Task: estimate the r²SCAN+rVV10 result for amorphous Hf80Ta20 oxide (remark: a learned potential made the glass; this method failed its lab check; its conductivities tend to be low).
Answer: Allen–Feldman thermal conductivity κAF at T = 600 K 0.934 W m-1 K-1

Q: What does r²SCAN+rVV10 give for amorphous Si88Zr12 oxynitride with 72% N (remark: a learned potential made the glass; this method failed its lab check; its conductivities tend to be low)?
A: The Allen–Feldman thermal conductivity κAF at T = 600 K is 1.39 W m-1 K-1.

Task: estimate the r²SCAN+rVV10 result for amorphous 55In₂O₃–45Ga₂O₃ (mol%) (remark: a learned potential made the glass; this method failed its lab check; its conductivities tend to be low).
Answer: Allen–Feldman thermal conductivity κAF at T = 600 K 0.932 W m-1 K-1

Task: estimate the r²SCAN+rVV10 result for amorphous SiO₀.₇₆₂N₀.₈₂₅ (remark: a learned potential made the glass; this method failed its lab check; its conductivities tend to be low).
Answer: Allen–Feldman thermal conductivity κAF at T = 100 K 0.465 W m-1 K-1, Allen–Feldman thermal conductivity κAF at T = 150 K 0.724 W m-1 K-1, Allen–Feldman thermal conductivity κAF at T = 200 K 0.919 W m-1 K-1, Allen–Feldman thermal conductivity κAF at T = 250 K 1.07 W m-1 K-1, Allen–Feldman thermal conductivity κAF at T = 400 K 1.34 W m-1 K-1 and Allen–Feldman thermal conductivity κAF at T = 500 K 1.43 W m-1 K-1

Task: estimate the r²SCAN+rVV10 result for amorphous 85La₂O₃–15Al₂O₃ (mol%) (remark: a learned potential made the glass; this method failed its lab check; its conductivities tend to be low).
Answer: Allen–Feldman thermal conductivity κAF at T = 100 K 0.424 W m-1 K-1, Allen–Feldman thermal conductivity κAF at T = 150 K 0.549 W m-1 K-1, Allen–Feldman thermal conductivity κAF at T = 200 K 0.627 W m-1 K-1, Allen–Feldman thermal conductivity κAF at T = 250 K 0.676 W m-1 K-1, Allen–Feldman thermal conductivity κAF at T = 400 K 0.745 W m-1 K-1 and Allen–Feldman thermal conductivity κAF at T = 500 K 0.765 W m-1 K-1

Task: estimate the r²SCAN+rVV10 result for amorphous Ge16Se50Te34 (remark: a learned potential made the glass; this method failed its lab check; its conductivities tend to be low).
Answer: Allen–Feldman thermal conductivity κAF at T = 100 K 0.121 W m-1 K-1, Allen–Feldman thermal conductivity κAF at T = 150 K 0.125 W m-1 K-1, Allen–Feldman thermal conductivity κAF at T = 200 K 0.127 W m-1 K-1, Allen–Feldman thermal conductivity κAF at T = 250 K 0.128 W m-1 K-1, Allen–Feldman thermal conductivity κAF at T = 400 K 0.129 W m-1 K-1 and Allen–Feldman thermal conductivity κAF at T = 500 K 0.130 W m-1 K-1

Q: What does r²SCAN+rVV10 give for amorphous Si52Al28P20 oxide (remark: a learned potential made the glass; this method failed its lab check; its conductivities tend to be low)?
A: The Allen–Feldman thermal conductivity κAF at T = 100 K is 0.426 W m-1 K-1, the Allen–Feldman thermal conductivity κAF at T = 150 K is 0.589 W m-1 K-1, the Allen–Feldman thermal conductivity κAF at T = 200 K is 0.703 W m-1 K-1, the Allen–Feldman thermal conductivity κAF at T = 250 K is 0.786 W m-1 K-1, the Allen–Feldman thermal conductivity κAF at T = 400 K is 0.936 W m-1 K-1 and the Allen–Feldman thermal conductivity κAF at T = 500 K is 0.992 W m-1 K-1.

Task: estimate the r²SCAN+rVV10 result for amorphous 58.7Al₂O₃–23.8SrO–17.5ZrO₂ (mol%) (remark: a learned potential made the glass; this method failed its lab check; its conductivities tend to be low).
Answer: Allen–Feldman thermal conductivity κAF at T = 600 K 1.24 W m-1 K-1

Q: What does r²SCAN+rVV10 give for amorphous 76ZnO–24MgO (mol%) (remark: a learned potential made the glass; this method failed its lab check; its conductivities tend to be low)?
A: The Allen–Feldman thermal conductivity κAF at T = 100 K is 0.459 W m-1 K-1, the Allen–Feldman thermal conductivity κAF at T = 150 K is 0.595 W m-1 K-1, the Allen–Feldman thermal conductivity κAF at T = 200 K is 0.688 W m-1 K-1, the Allen–Feldman thermal conductivity κAF at T = 250 K is 0.752 W m-1 K-1, the Allen–Feldman thermal conductivity κAF at T = 400 K is 0.848 W m-1 K-1 and the Allen–Feldman thermal conductivity κAF at T = 500 K is 0.876 W m-1 K-1.

Task: estimate the r²SCAN+rVV10 result for amorphous 81SiO₂–10.1B₂O₃–8.9La₂O₃ (mol%) (remark: a learned potential made the glass; this method failed its lab check; its conductivities tend to be low).
Answer: Allen–Feldman thermal conductivity κAF at T = 100 K 0.362 W m-1 K-1, Allen–Feldman thermal conductivity κAF at T = 150 K 0.485 W m-1 K-1, Allen–Feldman thermal conductivity κAF at T = 200 K 0.571 W m-1 K-1, Allen–Feldman thermal conductivity κAF at T = 250 K 0.635 W m-1 K-1, Allen–Feldman thermal conductivity κAF at T = 400 K 0.751 W m-1 K-1 and Allen–Feldman thermal conductivity κAF at T = 500 K 0.795 W m-1 K-1

Q: What does r²SCAN+rVV10 give for amorphous Si₄₅Te₅₅ (remark: a learned potential made the glass; this method failed its lab check; its conductivities tend to be low)?
A: The Allen–Feldman thermal conductivity κAF at T = 100 K is 0.113 W m-1 K-1, the Allen–Feldman thermal conductivity κAF at T = 150 K is 0.122 W m-1 K-1, the Allen–Feldman thermal conductivity κAF at T = 200 K is 0.126 W m-1 K-1, the Allen–Feldman thermal conductivity κAF at T = 250 K is 0.129 W m-1 K-1, the Allen–Feldman thermal conductivity κAF at T = 400 K is 0.133 W m-1 K-1 and the Allen–Feldman thermal conductivity κAF at T = 500 K is 0.134 W m-1 K-1.

Task: estimate the r²SCAN+rVV10 result for amorphous 50SnO₂–33.7GeO₂–16.3In₂O₃ (mol%) (remark: a learned potential made the glass; this method failed its lab check; its conductivities tend to be low).
Answer: Allen–Feldman thermal conductivity κAF at T = 100 K 0.408 W m-1 K-1, Allen–Feldman thermal conductivity κAF at T = 150 K 0.540 W m-1 K-1, Allen–Feldman thermal conductivity κAF at T = 200 K 0.632 W m-1 K-1, Allen–Feldman thermal conductivity κAF at T = 250 K 0.696 W m-1 K-1, Allen–Feldman thermal conductivity κAF at T = 400 K 0.798 W m-1 K-1 and Allen–Feldman thermal conductivity κAF at T = 500 K 0.830 W m-1 K-1